Computed values

transition-state theory on rev-vdW-DF2//r2SCAN+rVV10 gives the reaction O-H* + Si2H6 → O-SiH3* + SiH4 on methyl-terminated amorphous SiO2 with residual OH (2.8 Si-CH3 and 1.4 OH per nm²), a model of SiOCH (cell footprint 1.45 nm², gas pressure set to 10 Pa) (remark: this method missed its lab check on sticking probabilities; one patch of a glass that a learned potential made; the slab may have a lower form; with estimated vibrations) a decadic logarithm of the rate coefficient in s⁻¹ for reaction out of the adsorbed state at 250 °C of -4.9.